an adatom of Si on free-standing monolayer 1T-PtSe2 by HSE (remark: the same atoms are lower as another defect; such sites, shapes and spins missed their lab check) -> Bader charge of the Si atom (charge +1) 2.00 e, net spin moment (charge 0) 0.0 μB, distance from the Si atom to its nearest neighbour, Se (charge 0) 2.19 Å, Bader charge of the Si atom (charge 0) 2.09 e, net spin moment (charge -1) 1 μB, distance from the Si atom to its nearest neighbour, Se (charge -1) 2.19 Å
1T-HfS2 [P-3m1], Si on S's site by r2SCAN+rVV10 (remark: this charge state isn't settled) -> Bader charge of the Si atom (defect charge +4) 1.46 e, Bader charge of the Si atom (defect charge +3) 1.29 e, Bader charge of the Si atom (defect charge 0) -0.60 e, Bader charge of the Si atom (defect charge -1) -0.83 e, Bader charge of the Si atom (defect charge -2) -1.05 e
rhombohedral lanthanum aluminium oxide [#167], substitutional silicon on the oxygen site (Si_O) by r²SCAN -> Bader charge of the Si atom (defect charge +6) 3.28 e, Bader charge of the Si atom (defect charge +4) 1.75 e, Bader charge of the Si atom (defect charge +3) 1.05 e, Bader charge of the Si atom (defect charge +2) 0.59 e, Bader charge of the Si atom (defect charge 0) -0.80 e, Bader charge of the Si atom (defect charge -1) -1.47 e
Ga3AlP4 [P-43m], Si on P's site, an ordered alloy by r²SCAN -> Bader charge of the Si atom (defect charge 0) -0.58 e, Bader charge of the Si atom (defect charge -1) -0.74 e